Simulation summary

We ran r²SCAN+rVV10 on Cs3At2Br (P-3m1) and found that its formation enthalpy is -1.72 eV atom⁻¹.
We ran DFT-r2SCAN on tetragonal ordered Mg₀.₅Hg₀.₅S (#122) and found that its energy offset between the first and second valence bands is 0.00 eV.
We ran r²SCAN+U on triclinic calcium vanadium oxide (CaV₂O₄) (#1) and found that its mh* (9° from b) is 5.2 m_0 and its hole eff. mass (9° from bc-plane normal) is 8.0 m_0.
We ran DFT-r2SCAN on MgRh4Zn8 (I4/mmm) and found that its number of 4d electrons per rhodium atom in filled states is 8.8, its mean energy of the filled rhodium 4d states measured from the Fermi level is -2.45 eV, its number of 3d electrons per zinc atom in filled states is 10 and its mean energy of the filled zinc 3d states measured from the Fermi level is -7.35 eV.